First-principles data

| formula | case | theory | remark | result |
|---|---|---|---|---|
| In-doped zinc-blende Zn₀.₆₇Mg₀.₃₃O (4.17% of cation sites) with 2.08% compensating cation vacancies | zero pressure, one Zn₂₉Mg₁₆In₂O₄₈ SQS | GGA-PBEsol | not checked against measurements | lattice parameter a 4.575 Å |
| SiO2 on Si0.75Ge0.25(110) strained to Si | Si dangling bond (backed by three Si, a centre of the Pb family) near the interface, 0.7 Å into the Si0.75Ge0.25 from interface 2, total charge -1, reaction: Si-H + H in a bond of the channel → bare Si + H2 | r2SCAN + transition-state theory with a kT/h prefactor | one path at one site in one model; the bonds that change differ from those named; a lower spin state wasn't relaxed; the same calculation in HSE06 missed its lab check | order of magnitude, log10(k/s⁻¹), of the forward rate with zero-point vibrational energy correction at 125 °C 2.3; order of magnitude, log10(k/s⁻¹), of the forward rate with zero-point vibrational energy correction at 400 °C 6.9; common logarithm of the zero-point-corrected back-reaction rate in s⁻¹ at 125 °C -0.4; common logarithm of the zero-point-corrected back-reaction rate in s⁻¹ at 400 °C 5.3 |